GGA-PBEsol predicts that BaSrTi2O6 (Fm-3m) (-3% uniaxial strain along [111]) has an electron band mass of 0.53 m0. GGA-PBE predicts that LiAuRe2O8 (I-4) has an electron band mass of 0.76 m0.